We ran hybrid DFT (HSE06) on the oxygen vacancy with 2 neighboring O replaced by 2 N near the interface between amorphous SiO2 and amorphous InGaZnO4 (model 2) (2.3 Å into the amorphous InGaZnO4 from interface 1) (remark: one site in one model; the defect moves or rebonds away from this site; this method missed its lab check) and found that its isotropic 14N hyperfine splitting constant of the atom bearing the most spin density, in the +1 charge state is 28.8 MHz.

When a carbon-site vacancy (VC) in rock-salt tantalum(IV) carbide (Fm-3m, #225) is calculated with DFT-PBEsol (remark: not checked against measurements), the elastic dipole P, with P_ij = P δ_ij (positive for expansion of the host) is -3.2 eV.

We ran DFT (r2SCAN) on an O atom (bonded to 4 In; 3.01 Å from the defect) at an O vacancy holding one H (charge +1; as H on metal; the missing O was bonded to 3 In and 1 Zn; nearest metals Zn at 1.7 Å, In at 2.2 Å, In at 2.5 Å, In at 2.6 Å and In at 3.4 Å) in amorphous multicomponent oxide with In, Ga and Zn cations in a mole ratio of 3:1:2 (remark: such values missed their lab check; a learned potential made the glass; includes a lasting rearrangement of the glass) and found that its C_Q (e²qQ/h) of ¹⁷O is 1.44 MHz and its quadrupolar asymmetry parameter η_Q is 0.72.

We ran RPBE on a regular Si-O bond near the interface of SiO2 on Si(001) (0.7 Å into the amorphous SiO2 from interface 1, total charge 0, reaction: among the atoms of Si-O + H2, a step that breaks H-H and forms Si-H and O-H) (remark: one path at one site in one model; not checked against measurements) and found that its ΔE_IS vs. neutral site + H2(g) is 0.65 eV and its energy change from the isolated neutral site and gaseous H2 to the final state is 2.06 eV.

When a manganese substitutional on gallium (MnGa) in indium gallium zinc oxide (P2/m, #10) (Ga and Zn ordered in rows, charge +2, spin 1, about Cs symmetry, nucleus: Mn with 5 O at 1.67 to 2.09 Å, part of the defect and with the most spin) is calculated with r2SCAN on HSE06 geometries (remark: transition-metal guests' couplings missed their lab check; the orbital term is left out, and may be large), the ⁵⁵Mn Fermi contact parameter is -96.1 MHz and the axial hyperfine constant b(⁵⁵Mn) (A∥ = A_iso + 2b) is 47.7 MHz.

When a surface Ge atom (bonded to 3 Ge, and to Mo of the adsorbate; 0.5 Å below the adsorbate-free surface's top heavy atom; one of 2 alike) beside reacted Mo(CO)6 (split into C5MoO5 (on Ge) and CO (on Ge)) on bare Ge(100), with buckled dimers (p(2×2)) (coverage 0.78 per nm²) is calculated with HSE06 ΔSCF on r2SCAN+rVV10 geometries (remark: its lab check passed, but had no case like this; a 3p hole stands in for the 3d one; other products may be lower), the Ge 3d5/2 binding energy (referenced to the vacuum level of the adsorbate-free surface, calibrated to one measured line) is 33.63 eV and the Ge 3d5/2 chemical shift referenced to the substrate's own Ge 3d5/2 line is -0.20 eV.

When free-standing h-BN monolayer with an Y adatom is calculated with r2SCAN+rVV10 + spin-orbit coupling (remark: the electrons may not be bound; such values missed their lab check), the transition level ε(0/-1) measured from the VBM is 4.81 eV and the vacuum-aligned ε(0/-1) is -1.24 eV.

When the decomposition of CH2CCHC* into CHCCHC* and H* over Ni/Si-terminated NiSi(010) (lattice constants ordered b < a < c) is calculated with rev-vdW-DF2 (remark: the surface itself rearranges), the length of the breaking C-H bond in the transition state is 2.19 Å, the magnitude of the TS imaginary frequency with the slab atoms held fixed is 238 1/cm, the Bader charge on the adsorbate in the transition state (net) is -2.44 e and the ZPE correction to the forward barrier is -0.18 eV.

When the etch step (*N)2(*NH)Si(NH2) + HF(g) → (*N)2SiF(NH2)···*NH2 (HF adding across the Si-N back bond (to *NH)) on amorphous Si3N4 slab bearing 4.3 NH2 and 4.3 NH per square nanometer of surface (at the Si that starts bonded to N at 1.71, N at 1.71, N at 1.81 and N at 1.85 Å, 1.16 nm² cell) is calculated with HSE06-D3(BJ)//r2SCAN+rVV10 (remark: r2SCAN+rVV10 missed its lab check on barriers; a lower path may exist; its edge-sharing tetrahedra may be unusually reactive; one patch of a glass that a learned potential made; one site of one small amorphous model; other bonds change too; the surface is metastable, as it has a lower form), the E_a (reverse) is 3.51 eV.

When elemental tantalum (Im-3m, #229) (in tension along [211], other stresses relaxed) is calculated with DFT (r2SCAN), the [01-1] lateral strain at a longitudinal tensile strain of 1% is -0.4 %, the [01-1] lateral strain at a longitudinal tensile strain of 2.5% is -1.0 %, the [01-1] lateral strain at a longitudinal tensile strain of 5% is -1.9 %, the [01-1] lateral strain at a longitudinal tensile strain of 7.5% is -2.7 %, the [01-1] lateral strain at a longitudinal tensile strain of 8.8% is -3.5 % and the [01-1] lateral strain at a longitudinal tensile strain of 10% is -4.3 %.

We ran ωB97X-D3(BJ) on gaseous TaCl5(OH2)⁺ (doublet, cation of: aquapentachlorotantalum) and found that its Hirshfeld charge of the tantalum atom is 0.60 e, its least positive chlorine partial atomic charge (Hirshfeld) is -0.02 e, its most positive Hirshfeld charge on a single Cl atom is 0.07 e, its Hirshfeld charge on the aqua ligand is 0.29 e, its Hirshfeld spin population on the Ta atom is 0.01 and its lowest Hirshfeld atomic spin density among the Cl atoms is 0.00.

When the reaction Mo((CH3)3CN)2Cl2* + AlH3* → Mo((CH3)3CN)2Cl* + AlH3Cl* on Mo(110) is calculated with RPBE//rev-vdW-DF2 (remark: a lower path, on which other bonds change too, may exist; the barrier may be far too high, as the path may not begin at the reactant's lowest pose), the energy barrier measured from the isolated adsorbed reactants is 1.10 eV.

When adsorbed cyclic CH2CH2CHCHCH on the HfN(100) surface exposing both Hf and N is calculated with rev-vdW-DF2 (remark: the program warned about an electronic state), the nearest surface Hf distance from adsorbate C is 2.53 Å and the longest C-C bond length in the adsorbate is 1.56 Å.

We ran vdW-DF2 on SiMe3Cl adsorbed on Ru(0001), with a quarter layer of O in hcp hollows (2×2) (coverage 0.99 per nm², intact) (remark: not checked against measurements; at best metastable, as a reacted form is lower in r2SCAN+rVV10) and found that its adsorption energy, negative when adsorption is favourable is -0.65 eV.

We ran rev-vdW-DF2//r2SCAN+rVV10 on the reaction Ru(EtCp)2 → C14H17Ru* + H* (by C-H scission, on the surface's metal atoms; Ru(EtCp)2 = bis(ethylcyclopentadienyl)ruthenium) at a full inhibitor layer of butanethiol (bound by BuSH → C4H9S* + ½ H2; 5.6 per nm²) on bare (100) face of TiN (1.78 nm² cell) (remark: not checked against measurements; from a constrained structure, not a true saddle; the inhibitors move aside, over an unknown barrier; the reference layer relaxed to a lower form) and found that its apparent activation energy relative to the separated reactants is 3.94 eV and its ΔE_TS, inhibited minus uninhibited surface, each at its best site is 3.45 eV.

When an interstitial hydrogen atom (H_i) in low quartz (silicon(IV) oxide) (in the lowest form on its migration path) is calculated with hybrid DFT (HSE06) (remark: a rival form or path lies close; not checked against measurements), the relaxation volume at charge -1, Fermi level at the top of the valence band is 19.3 Å3 and the relaxation volume in charge state -1 with the Fermi level at the conduction band minimum is 2.4 Å3.

We ran ωB97M-V//r2SCAN+rVV10 on SOCl2 on the 2×1 Si(100) surface, each dimer half OH- and half H-terminated, with the OH ends all on one side of the row (coverage 0.85 per nm², reacted: split into SCl2 (unbound) and O (on Si), 1 S-O bond opened) (remark: not checked against measurements; other products may be lower) and found that its reactive adsorption energy relative to the gas-phase molecule (negative = exothermic) is -3.20 eV.

We ran rev-vdW-DF2 on scission of surface-bound CCH2OH into surface-bound CH2C and OH on Co(0001) (remark: not checked against measurements) and found that its reaction energy E_rxn, non-interacting separate adsorbates is -0.79 eV.

When the ligand transfer F* + Si(CH3)4 → CH3* + SiF(CH3)3, which hands CH3 to a top In atom (originally bonded to 6 F) on InF3(01-12) surface (1.17 nm² cell) is calculated with ωB97M-V//r2SCAN+rVV10 (remark: not checked against measurements), the ΔE_ads before reaction (negative if bound) is -0.41 eV, the energy change of reaction, separated reactants to products after desorption is -0.03 eV, the reaction energy before product desorption, relative to the separated reactants is -1.06 eV and the E_des of the gaseous product is 1.03 eV.

We ran DD-r2SCAN on Ge on N's site in wurtzite GaN (P63mc) (in its lowest form at each charge) (remark: not checked against measurements) and found that its transition level ε(+1/0) measured from the VBM is 1.59 eV, its pressure derivative of the (+1/0) level position above the valence-band maximum is 2 meV/GPa and its pressure derivative of the (+1/0) level depth below the conduction-band minimum is 35 meV/GPa.

When the reaction H(g) → H(surface) on Ir(111) slab, initially bare, with H surface coverage of 15.7 atoms per square nanometre (0.76 nm² cell) is calculated with r2SCAN+rVV10 (remark: this method missed its lab check), the mean ΔE_rxn from zero up to this coverage is -2.79 eV.

When the vacancy-yttrium pair (VAl–YAl) in 2H-aluminium nitride (net spin 1 μB at charge -2 and 0 μB at charge -3, in a metastable form at charge -2) is calculated with DD-r2SCAN (remark: such values missed their lab check), the emission FWHM at 0 K for electron capture in charge state -2 is 0.52 eV and the luminescence band width at 0 K for capture of a hole by the defect with charge -3 is 0.45 eV.

When an isolated pair of neutral Co and Sn atoms (lowest electronic state found) is calculated with scalar-relativistic r2SCAN, the HOMO level at 2.2 Å separation is -4.86 eV.

We ran B2GP-PLYP-D3(BJ)//ωB97X-D3(BJ) on the gas-phase dissociative electron attachment e⁻ + SiCl3(NHMe) → SiCl2(NHMe) + Cl⁻ (remark: not checked against measurements) and found that its thermochemical threshold at 0 K is 1.18 eV.